Formula; Symmetry; Functional; CBM effective mass [m₀]
orthorhombic Sb2O5; Cmmm, No. 65; r2SCAN; 0.18
lautite (CuAsS); -; HSE06+SOC; 0.32
trigonal ScCrNbO6; P-31c, No. 163; r2SCAN+U; 1.40
NaGaNpO5; C2/c; r2SCAN; 3.60
hexagonal Ca3(BO3)As; P63/mmc, No. 194; r2SCAN; 0.49
triclinic C15H16O5; P-1, No. 2; r2SCAN+rVV10; 9.00
monoclinic Cs2SnAs2Se9; P21, No. 4; r2SCAN+rVV10; 0.49
cubic KLiBaZnF6; F-43m, No. 216; r2SCAN; 0.60
Cs3(SeO4)F; I4/mcm; r2SCAN; 0.56
trigonal Cs3SrCd2Cl9; P-3m1, No. 164; r2SCAN+rVV10; 0.40
orthorhombic YbB4O7; Pmn21, No. 31; r2SCAN; 0.68
Cu2HgSiSe3S; Cm; r2SCAN; 0.12
monoclinic MgCd2TeO6; P21/c, No. 14; r2SCAN; 0.27
monoclinic ThTi2O6; C2/c, No. 15; r2SCAN; 5.10
triclinic C13H13N3O5; P-1, No. 2; r2SCAN+rVV10; 44.00
hexagonal Cs5LiAs2; P63/mmc, No. 194; r2SCAN+rVV10; 0.27